formula & case & theory & remark & result \\
\hline
reaction Mo(N(CH3)2)4* → Mo(CH3NCH2)(N(CH3)2)3* + H* on Mo/Si-terminated tetragonal MoSi2(110) & - & RPBE//rev-vdW-DF2 & this method puts whole depositions too far uphill & reaction energy (each species adsorbed separately) 0.09 eV \\
loss of one H atom from adsorbed HCHO to the Mo(110) surface, leaving HCO* and H*, at a fluorine precoverage of 10.7 atoms per nm² & in-plane cell area 1.12 nm² & r2SCAN+rVV10//rev-vdW-DF2 & not checked against measurements; the layer rearranges into a higher form than its reference, and a lower one may exist; the layer has a lower arrangement that the search missed & reaction energy (each species adsorbed separately) -0.52 eV \\
reaction SiH3CH3* → CH3* + SiH3* on Ni/Si-terminated NiSi(111) precovered with 5.2 CH3 per nm² & in-plane cell area 1.16 nm² & RPBE//rev-vdW-DF2 & not checked against measurements & reaction energy (each species adsorbed separately) 1.21 eV \\
Al(C2H5)F2* → AlF2* + C2H5* on Al-terminated NiAl(100) & - & optB88-vdW//rev-vdW-DF2 & this method puts whole depositions too far uphill & reaction energy (each species adsorbed separately) 0.08 eV \\
the reaction AlCpCl2* → AlCpCl* + Cl* on Al/Cu-terminated η2-CuAl(001) (axes b < c < a) & - & r2SCAN+rVV10//rev-vdW-DF2 & this method puts whole depositions too far uphill & reaction energy (each species adsorbed separately) 0.42 eV \\
the reaction Rh(Cp)* → Rh(cyclo[CCHCHCHCH])* + H* on Al/Rh-terminated RhAl(110) precovered with 4.9 AlCl per nm² & 1.01 nm² cell & r2SCAN+rVV10//rev-vdW-DF2 & this method puts whole depositions too far uphill; an adsorbed state may be short-lived & reaction energy (each species adsorbed separately) 0.75 eV \\
α-cristobalite SiO2(101) with single silanols (one OH per surface Si) at 4.9 per nm² & reaction O-InEt2* + O3 → O-InEt(OOOEt)* (oxidant's insertion; following O-H* + InEt3 → O-InEt2* + C2H6; the grafted In is bonded to one O and one OH of the surface), A = 1.63 nm² per surface cell & HSE06-D3(BJ)//r2SCAN+rVV10 & not checked against measurements & reaction energy (from the separated reactants to the product) -3.11 eV; reaction energy (from the separated reactants to the product, at the best site found) -3.31 eV \\
splitting of chemisorbed CH2C(O)CHC into adsorbed CH2CCHC and an oxygen adatom on Al-terminated Ni2Al3(10-11) & - & optB88-vdW//rev-vdW-DF2 & not checked against measurements & reaction energy (each species adsorbed separately) -0.67 eV \\
SiClOCH(CH3)2* dissociation to SiOCH(CH3)2* + Cl* on the Ti5Si3(0001) surface exposing both Si and Ti & - & RPBE//rev-vdW-DF2 & not checked against measurements; the program warned about an electronic state & reaction energy (each species adsorbed separately) -0.68 eV \\
HCOOH* → CHOH* + O*, Ru(10-15), 2.4 Me-amd nm⁻² precoverage & 1.69 nm² cell, Me-amd: N,N'-dimethylacetamidinate & rev-vdW-DF2 & not checked against measurements & reaction energy (each species adsorbed separately) -0.76 eV \\
reaction CO* → C* + O* on Si-terminated TaSi2(10-12) precovered with 5.9 O per nm² & in-plane cell area 1.53 nm² & r2SCAN+rVV10//rev-vdW-DF2 & not checked against measurements; the surface itself rearranges & reaction energy (each species adsorbed separately) -1.88 eV \\
amorphous Si40O40N18C10H14 cell representing SiOCN with 11 at.% H & reaction Si-C + H2S → Si-SH + H-C of one molecule with one Si-C bond, lowest identified by screening such bonds & rev-vdW-DF2 on r2SCAN+rVV10 geometries & the same calculation in r2SCAN+rVV10 missed its lab check on reaction energies; the glass is a bond-switching model; includes a lasting rearrangement of the glass & reaction energy (from the free gas and the empty glass, negative if favourable) -2.02 eV \\
CH3CHNHCH3* dissociation to CH3CNHCH3* + H* on the CoSi2(110) surface exposing both Co and Si & - & r2SCAN+rVV10//rev-vdW-DF2 & not checked against measurements & reaction energy (each species adsorbed separately) 0.48 eV \\
reaction Hf(CH3O)(MeCp)* → Hf(MeCp)* + CH3O* on Si-terminated HfSi(210) (axes b < c < a) & - & RPBE//rev-vdW-DF2 & this method puts whole depositions too far uphill & reaction energy (each species adsorbed separately) 0.77 eV \\
Ge(111):F with one F per top Ge & etch step F(g) → F (on the site's own Ge), with none of the surface's bonds parted (the first reaction of F• near the Ge-Ge back bond of (*Ge)2GeF2; once the site has reacted with 1 F2), surface area of 1.25 nm² per cell & rev-vdW-DF2//r2SCAN+rVV10 & not checked against measurements; an adsorbed atom starts beneath the surface; its electronic state is in doubt & reaction energy (from the separated reactants to the product) -3.38 eV \\
reaction Ta(N(CH3)2)4(NH)* + H* → Ta(N(CH3)2)3(NH)* + HN(CH3)2* on N-terminated ε-TaN(10-11) & - & r2SCAN+rVV10//rev-vdW-DF2 & this method puts whole depositions too far uphill & reaction energy (each species adsorbed separately) -1.19 eV \\
SiH2Cl2* → SiHCl2* + H* step on Si-terminated NbSi2(10-12) at a N(CH3)2 precoverage of 3.9 nm⁻² & in-plane cell area 1.53 nm² & RPBE//rev-vdW-DF2 & not checked against measurements; an adsorbed state may be short-lived; it may split as it lands; the surface itself rearranges; the layer rearranges into a higher form than its reference, and a lower one may exist & reaction energy (each species adsorbed separately) 0.93 eV \\
Ir(CH2CHCH2)2(CH2CHCH)* → Ir(CH2CHCH2)2* + CH2CHCH* on Ir(100) & - & r2SCAN+rVV10//rev-vdW-DF2 & this method puts whole depositions too far uphill & reaction energy (each species adsorbed separately) -0.86 eV \\
hydroxylated monoclinic ZrO2(-111), with 4.5 bridging OH per nm² & reaction O-H* + Zr(OMe)4 → O-Zr(OMe)3* + MeOH (first ligand exchange), in-plane supercell area of 1.33 nm² & RPBE//r2SCAN+rVV10 & not checked against measurements & reaction energy (from the separated reactants to the separated products) -1.09 eV; reaction energy (from the separated reactants to the adsorbed products, before desorption) -1.01 eV; desorption energy of the gaseous product -0.08 eV \\
amorphous LaAlO3 & reaction La-O + H2 → La-H + H-O of one molecule with one La-O bond, at one 2.79 Å bond picked for a low transition state, with the attacked La bonded to 6 O, and the leaving O to 4 La at angles of 87°, 127° and 130° to the bond & PBE0-D3(BJ) on r2SCAN+rVV10 geometries & the same calculation in r2SCAN+rVV10 missed its lab check on reaction energies; a learned potential made the glass; other bonds change too; the search is unsure in glasses with a metal; the attacked bond doesn't fully break & reaction energy (from the free gas and the empty glass, negative if favourable) -0.19 eV \\
the reaction RhH(CO)4* → Rh(CO)4* + H* on Rh(111) precovered with 6.0 CO per nm² & 1.01 nm² cell & RPBE//rev-vdW-DF2 & this method puts whole depositions too far uphill; a ligand is bound by another atom than usual; an adsorbed state may be short-lived; it may split as it lands; the layer rearranges into a higher form than its reference, and a lower one may exist & reaction energy (each species adsorbed separately) -0.68 eV \\
reaction Hf(CH3O)(MeCp)2(CH3)* → Hf(cyclo[C(CH2)CHCHCHCH])(CH3O)(MeCp)(CH3)* + H* on Hf/N-terminated HfN(100) & - & RPBE//rev-vdW-DF2 & this method puts whole depositions too far uphill; an adsorbate's ring lies on the surface, and has nearly left its metal & reaction energy (each species adsorbed separately) -0.70 eV \\
the reaction AlH3* → AlH2* + H* on Al/Cu-terminated θ-CuAl2(101) & - & rev-vdW-DF2 & this method puts whole depositions too far uphill & reaction energy (each species adsorbed separately) -0.09 eV \\
surface-fluorinated β-Ga2O3(010), 11.6 F nm⁻² & ligand transfer F* + BCl3 → Cl* + BFCl2, which hands Cl to a top Ga atom (originally bonded to 3 F and 2 O), surface area of 1.37 nm² per cell & RPBE//r2SCAN+rVV10 & not checked against measurements; the ligand ends on another atom; the surface is metastable, as it has a lower form & reaction energy (from the separated reactants to the separated products) -0.75 eV \\
reaction Zr(N(CH3)2)* → Zr* + N(CH3)2* on Al-terminated D023-ZrAl3(110) & - & r2SCAN+rVV10//rev-vdW-DF2 & this method puts whole depositions too far uphill & reaction energy (each species adsorbed separately) -0.09 eV \\
otherwise clean GaAs(001)-β2(2×4) & reaction C(CH3)3* → H* + CH2C(CH3)2(g) (β-hydride elimination; the group's β H atom goes to the As atom that bore the alkyl) at the two atoms of one dimer (As-C(CH3)3 and bare As), the dimer is a top one, 2.55 nm² cell & HSE06-D3(BJ)//r2SCAN+rVV10 & not checked against measurements; other bonds change too; the surface rearranged as it relaxed & reaction energy (to the separated products) 1.63 eV; reaction energy (to the adsorbed products, before desorption) 1.24 eV; desorption energy of the gaseous product 0.39 eV \\
(2×1) Si(100) with Cl on every dimer atom, one each & etch step (*Ge)SiCl3 + *Si-Cl → *Ge-*Si + SiCl4(g), where the two that stay were already bonded before the step (SiCl4 leaving, with a neighbour's Cl; once the site has reacted with 2 Cl2; Ge in place of two of the site's Si neighbours), surface area of 1.18 nm² per cell & rev-vdW-DF2//r2SCAN+rVV10 & r2SCAN+rVV10 missed its lab check on desorption; includes the strain of a crowded layer & reaction energy (to the separated products) -0.87 eV \\
clean rutile TiO2(110) surface & etch step *TiCl + HCl(g) → *TiCl-Cl + H (on 1 O) (HCl splitting its H-Cl bond; once the site has reacted with 1 HCl), surface area of 1.15 nm² per cell & rev-vdW-DF2//r2SCAN+rVV10 & not checked against measurements; other bonds change too; sensitive to the slab's thickness & reaction energy (from the separated reactants to the product) -1.10 eV \\
Zn2SiO4 with an amorphous structure & reaction Zn-O + HF → Zn-F + H-O of one molecule with one Zn-O bond, one typical site: 2.05 Å bond, attacked Zn with 4 O neighbors, leaving O with 1 Si and 2 Zn neighbors, angles to the bond 104° and 116° & r2SCAN+rVV10 & this method missed its lab check on reaction energies; a learned potential made the glass; other bonds change too; the search is unsure in glasses with a metal & reaction energy (from the free gas and the empty glass, negative if favourable) 0.64 eV \\
SrTiO3 with an amorphous structure & reaction Ti-O + HF → Ti-F + H-O of one molecule with one Ti-O bond, at one 1.8 Å bond chosen for a low-energy saddle point, where the Ti under attack has 5 O neighbours and the leaving O has 1 Ti and 3 Sr, its other bonds lying at 100°, 100° and 106° to this one & rev-vdW-DF2 on r2SCAN+rVV10 geometries & the same calculation in r2SCAN+rVV10 missed its lab check on reaction energies; a learned potential made the glass; other bonds change too; the search is unsure in glasses with a metal; the molecule falls apart with no barrier; the attacked bond doesn't fully break & reaction energy (from the free gas and the empty glass, negative if favourable) -1.43 eV \\
amorphous Y2Si2O7 & reaction Y-O + NH3 → Y-NH2 + H-O of one molecule with one Y-O bond, at one 2.3 Å bond picked as typical, with the attacked Y bonded to 7 O, and the leaving O to 1 Si and 3 Y at angles of 98°, 105° and 129° to the bond & rev-vdW-DF2 on r2SCAN+rVV10 geometries & the same calculation in r2SCAN+rVV10 missed its lab check on reaction energies; a learned potential made the glass; other bonds change too; the search is unsure in glasses with a metal; the attacked bond doesn't fully break & reaction energy (from the free gas and the empty glass, negative if favourable) 1.98 eV \\
SiOₓ glass (x = 1.75, simulated as Si40O70) & reaction Si-O + HBr → Si-Br + H-O of one molecule with one Si-O bond, representative scissile bond of 1.63 Å, attacked Si center 4-fold coordinated by O, departing O 2-fold by Si with a bond angle of 137° & PBE0-D3(BJ) on r2SCAN+rVV10 geometries & the same calculation in r2SCAN+rVV10 missed its lab check on reaction energies; the glass is a bond-switching model & reaction energy (from the free gas and the empty glass, negative if favourable) 1.42 eV \\